Calculated properties

crystal; symmetry; system; theory; frequency below which heat is carried in 100 nm grains (50%) [cm-1]; frequency below which heat is carried in 100 nm grains (90%) [cm-1]
BaGaAsO; P6_3mc; for T = 300 K; r²SCAN; 75; 142
copper(II) hydrogen phosphate (CuHPO4); R-3; for T = 300 K; r²SCAN; 55; 157
Sr2PtSnO6; P21/c; at 600 K; r²SCAN; 71; 559
Pr2O2Se; P-3m1; at 600 K; r²SCAN; 85; 135